We ran r²SCAN-L on Sc3S (Cmcm) (+3% uniaxial strain along [010], other dimensions held) and found that its D(E) averaged from about 0.2 eV below to about 0.2 eV above EF is 0.921 states/eV per atom.

We ran N12 on Ta2AlC MAX phase (P63/mmc) and found that its mean atomic volume is 14.0 A^3/atom.

We ran r2SCAN meta-GGA on monoclinic CrTi3P4 (P2/m, no. 10) (remark: not the ground state) and found that its net spin moment is 0.42 μB per atom.

When YZn2Ga2 (I4/mmm) is calculated with r2SCAN meta-GGA, the enthalpy of formation is -0.48 eV/atom.

When tetragonal TiTa2Mo5 (I4/mmm, no. 139) is calculated with HSE06 hybrid DFT (remark: doubtful: it includes the strain energy of another functional's geometry), the enthalpy of formation is -0.13 eV/atom.

When Tl2Li2SeTe (P4mm) is calculated with GGA-PBEsol, the enthalpy of formation is -0.68 eV/atom.

We ran RS-DDH on Ca3SiO5 (I4/mcm) and found that its computed energy gap is 6.68 eV.

We ran r2SCAN meta-GGA on cubic TaRh (Pm-3m, no. 221) and found that its enthalpy of formation is -0.25 eV/atom.